Calculated properties

| Compound | Space group | Functional | Aggregate shear-wave velocity VS [km s⁻¹] | Debye temperature derived from elastic moduli [K] |
|---|---|---|---|---|
| cubic Au1 Nb6 Pt1 | Pm-3 | GGA-PBE | 2.676 | 342.7 |
| rhombohedral Mo2 N3 Ta1 | R32 | MACE-MPA-0 (machine-learned potential) | 3.850 | 590.5 |
| cubic ordered SrTe0.25S0.75 | Pm-3m | MACE-MPA-0 (machine-learned potential) | 2.709 | 285.6 |
| ScBiSb2Se3Te3 | Pm | SevenNet-0 (machine-learned potential) | 0.972 | 101.8 |
| monoclinic Hf1 O10 Sc3 Y1 Zr1 | Cm | SevenNet-0 (machine-learned potential) | 3.414 | 469.1 |
| tetragonal Cr1 O12 Re1 W2 | I4/mmm | GGA-PBE | 4.421 | 618.5 |
| monoclinic ordered K0.5Rb0.5TaO3 | C2/m | SevenNet-l3i5 (machine-learned potential) | 2.145 | 279.4 |
| triclinic In1 Li3 Na1 O6 V1 | P1 | PET-OMAD-S+D3(BJ) (machine-learned potential) | 2.694 | 395.4 |